{"compound": "SrZrNSF", "space_group": "P4/nmm", "method": "DFT-r2SCAN", "E_form [eV/atom]": -2.72}
{"compound": "Be₃Ni₆MnSi₂", "space_group": "P4/nmm, tetragonal", "method": "DFT-r2SCAN", "E_form [eV/atom]": -0.47}
{"compound": "NiV₂Sb₂", "space_group": "P6̄m2, hexagonal", "method": "DFT-r2SCAN", "E_form [eV/atom]": -0.23}
{"compound": "RhYS₃", "space_group": "Pnma, orthorhombic", "method": "r2SCAN+rVV10", "E_form [eV/atom]": -1.50}
{"compound": "2H-WSe₂", "space_group": "P6₃/mmc, hexagonal", "method": "r2SCAN+rVV10", "E_form [eV/atom]": -0.61, "measured": "formation enthalpy -190.2 kJ/mol (298.15 K, third-law evaluation of vapour pressures at 1173-1423 K, uncertainty 10 kJ/mol, Knudsen effusion)"}
{"compound": "CrGe₂", "space_group": "Pnma, orthorhombic", "method": "DFT-r2SCAN", "E_form [eV/atom]": 0.13}
{"compound": "YAl4N5", "space_group": "Pca21", "method": "DFT-r2SCAN", "E_form [eV/atom]": -1.66}
{"compound": "HfMg₃O₅", "space_group": "Pc, monoclinic", "method": "DFT-r2SCAN", "E_form [eV/atom]": -3.19}